Computed values

[PET-MAD-S 1.6 (machine-learned potential)] Pt5CuP (space group P4/mmm, No. 123): energy of formation = -0.30 eV/atom
[PBEsol] MnAl2 (space group P4/mmm, No. 123), constrained to the MnGa2 lattice: elastic constant C12 = 9.76 GPa, elastic constant C13 = 50.84 GPa, elastic constant C33 = 181.1 GPa, elastic constant C44 = 79.12 GPa, largest spin moment on one atom = 1.276 μB, Poisson's ratio (Hill average) = 0.212